DFT results

Crystal & Case & Method & Remark & Result \\
\hline
gas-phase reaction LaCl2(OH) → LaCl2 + OH & - & CCSD(T)//PBE0-D3(BJ) & not checked against measurements & bond dissociation enthalpy at 298 K 533.9 kJ/mol \\
gas-phase reaction NbBr5 → NbBr4 + Br & - & CCSD(T)//PBE0-D3(BJ) & not checked against measurements & bond dissociation enthalpy at 298 K 207.6 kJ/mol \\
gas-phase reaction CH4 → CH3 + H & - & ωB97M(2)//PBE0-D3(BJ) & - & bond dissociation enthalpy at 298 K 440.6 kJ/mol \\
gas-phase reaction GaEtCl2 → GaEtCl + Cl & - & PBE0-D3(BJ) & not checked against measurements & bond dissociation enthalpy at 298 K 418.7 kJ/mol; reaction entropy at 298 K and 1 bar 146 J/(mol K) \\
gas-phase reaction Ge(OEt)4 → Ge(OEt)3 + OEt & - & CCSD(T)//PBE0-D3(BJ) & not checked against measurements & bond dissociation enthalpy at 298 K 401.5 kJ/mol \\
the gas-phase reaction Ir(MeCp)(C4H6) → Ir(MeCp) + butadiene & C4H6: butadiene & CCSD(T)//PBE0-D3(BJ) & not checked against measurements & bond dissociation enthalpy at 298 K 465.4 kJ/mol \\
gas-phase reaction Si(CH2tBu)(OMe)3 → Si(OMe)3 + CH2tBu & - & r²SCAN-D4//PBE0-D3(BJ) & - & bond dissociation enthalpy at 298 K 358.0 kJ/mol \\
gas-phase reaction AlMe2Cl(thf) → AlMe2Cl + THF & thf: tetrahydrofuran & ωB97M-V//PBE0-D3(BJ) & this method missed its lab check & bond dissociation enthalpy at 298 K 116.2 kJ/mol; Gibbs energy of reaction at 298 K and 1 bar 63 kJ/mol; Gibbs energy of reaction at 500 K and 1 bar 27 kJ/mol; Gibbs energy of reaction at 700 K and 1 bar -8 kJ/mol \\
gas-phase reaction Cu(acac)(py) → Cu(acac) + pyridine & acac: acetylacetonato, py: pyridine & r²SCAN-D4//PBE0-D3(BJ) & this method missed its lab check & bond dissociation enthalpy at 298 K 148.7 kJ/mol \\
gas-phase reaction AlH2(OMe) → AlH(OMe) + H & - & r²SCAN-D4//PBE0-D3(BJ) & not checked against measurements & bond dissociation enthalpy at 298 K 335.8 kJ/mol \\
gas-phase reaction Fe(tfac)2 → Fe(tfac) + tfac & tfac: trifluoroacetylacetonato & PBE0-D3(BJ) & not checked against measurements; a ground state's spin is unsure & bond dissociation enthalpy at 298 K 500.1 kJ/mol; reaction entropy at 298 K and 1 bar 210 J/(mol K) \\
gas-phase reaction WOCl4(NCMe) → WOCl4 + MeCN & NCMe: acetonitrile & ωB97M-V//PBE0-D3(BJ) & this method missed its lab check & bond dissociation enthalpy at 298 K 62.4 kJ/mol; Gibbs energy of reaction at 298 K and 1 bar 24 kJ/mol; Gibbs energy of reaction at 500 K and 1 bar -4 kJ/mol; Gibbs energy of reaction at 700 K and 1 bar -31 kJ/mol \\